[DFT-r2SCAN] orthorhombic Rb₂Te₂(010) surface in Pbam: ionization energy = 3.00 eV
[r2SCAN+U] triclinic MnMgB₂O₅(10-2) surface in P-1: ionization energy = 5.47 eV
[DFT-r2SCAN] chalcopyrite SnMgAs₂(110) surface: ionization energy = 5.43 eV
[DFT-r2SCAN] RbLaTa2O7 in P4/mmm, (001) surface: ionization energy = 4.72 eV
[r2SCAN+U] triclinic MoInO₃(101) surface in P-1: ionization energy = 5.52 eV
[r2SCAN+D4] orthorhombic Si₂Se(010) surface in Cmcm: ionization energy = 4.81 eV
[r2SCAN+rVV10] tetragonal HfBa₂S₄(001) surface in I4/mmm: ionization energy = 4.72 eV
[DFT-r2SCAN] spodumene (AlLiSi₂O₆), (110) surface plane: ionization energy = 7.93 eV
[r2SCAN+rVV10] monoclinic SbAsSe₃(010) surface in P2₁/c: ionization energy = 5.43 eV
[DFT-r2SCAN] tetragonal Cu₂SrO₂(100) surface in I4₁/amd: ionization energy = 3.79 eV
[r2SCAN+U] rhombohedral MoY₃O₆(21-34) surface in R-3: ionization energy = 3.24 eV
[r2SCAN+rVV10] Dy2ZnS4 in Pnma, (101) surface (remark: 4f levels left out): ionization energy = 5.84 eV
[DFT-r2SCAN] 3C-SiC in F-43m, (110) surface: ionization energy = 5.66 eV [expt.: SiC (cubic, F-43m): ionisation energy 7 eV (photoemission threshold)]
[r2SCAN+rVV10] trigonal La₂TeS₂(01-11) surface in P-3m1: ionization energy = 5.55 eV
[DFT-r2SCAN] tetragonal Mg₂CaF₆(110) surface in P4₂/mnm: ionization energy = 8.76 eV
[r2SCAN+rVV10] orthorhombic ordered Mg₀.₇₅Cd₀.₂₅O(010) surface in Pmn2₁: ionization energy = 5.75 eV
[DFT-r2SCAN] rhombohedral sodium niobate(01-15) surface in R-3c: ionization energy = 6.77 eV
[r2SCAN+rVV10] rhombohedral ScLa₃O₆(21-34) surface in R-3: ionization energy = 4.30 eV
[r2SCAN+rVV10] monoclinic TiCu₂Te₃(20-1) surface in C2/m: ionization energy = 4.84 eV
[DFT-r2SCAN] tetragonal BeZn₂MgO₄(102) surface in I-42m: ionization energy = 6.03 eV
[r2SCAN+rVV10] rhombohedral CaGeSe₂(0001) surface in R-3m: ionization energy = 5.06 eV
[DFT-r2SCAN] monoclinic In₃AuO₆(111) surface in C2/m: ionization energy = 6.34 eV
[DFT-r2SCAN] monoclinic CdAg₂SiSe₂S₂(010) surface in Pc: ionization energy = 5.80 eV
[DFT-r2SCAN] orthorhombic Zr₂HfN₄(001) surface in Cmcm: ionization energy = 5.55 eV